Calculated properties

Q: What does DFT (r2SCAN) give for scheelite GdNbO4?
A: The heat of formation is -3.4 eV/atom.

Task: estimate the r2SCAN+rVV10 result for the (11-20) surface of ScSbS3 (R3m).
Answer: surface energy γ 0.7 J/m²